trigonal Bi5SbSe6 (P3m1, #156)
functional: SevenNet-0+D3(BJ) (machine-learned potential)
remark: without LO-TO splitting
top optical phonon: 169 cm-1

orthorhombic GeSi2 (Imm2, #44), -0.8% biaxial strain in the (001) plane
functional: PET-OMAD-S (machine-learned potential)
remark: without LO-TO splitting
top optical phonon: 480 cm-1

zirconium titanium telluride ZrTiTe4, 2D form, -1.2% biaxial strain in its plane
functional: PET-OMat-S (machine-learned potential)
remark: without LO-TO splitting
top optical phonon: 239 cm-1

Pb3HfTi2O9 (Pmm2)
functional: GGA-PBEsol
remark: without LO-TO splitting
top optical phonon: 722 cm-1